Computed values

r²SCAN gives rhombohedral Y2Ir3Ge (R-3m, no. 166) a ρλ product along the least favorable axis of 17.3 ×10⁻¹⁶ Ω m².

r²SCAN gives hexagonal Zr3NiAl3Ge2 (P-62m, no. 189) a ρλ product along the least favorable axis of 53.3 ×10⁻¹⁶ Ω m².

r2SCAN+rVV10 gives La4PtSe2S (P2/m) a ρλ product along the least favorable axis of 43.3 ×10⁻¹⁶ Ω m².

r²SCAN predicts that ZrPd3In2 (P-3m1) has a ρλ product along the least favorable axis of 18.7 ×10⁻¹⁶ Ω m².

r²SCAN gives orthorhombic Co3Ni (Pmm2, no. 25) a ρλ product along the least favorable axis of 9.41 ×10⁻¹⁶ Ω m² and a spin polarization of the current of 61 %.

r²SCAN predicts that Ca6Ga2Al (Immm) has a ρλ product along the least favorable axis of 40.2 ×10⁻¹⁶ Ω m² and a spin polarization of the current of -4 %.

r²SCAN predicts that trigonal Ag2Au9Zn4 (P-3m1, no. 164) has a ρλ product along the least favorable axis of 12.9 ×10⁻¹⁶ Ω m².

r²SCAN gives tetragonal BaMg6Cd2 (P4/mmm, no. 123) a ρλ product along the least favorable axis of 24.1 ×10⁻¹⁶ Ω m².